Computed values

Calculations on CuCoY4S2 (Amm2) with TM yield a density of states N(E) averaged over approximately EF ± 0.2 eV of 0.656 states/eV per atom. Calculations on α-manganous sulfate (-2.4% equibiaxial strain in (001)) with DFT (PBEsol) yield a calculated VBM–CBM gap of 1.27 eV.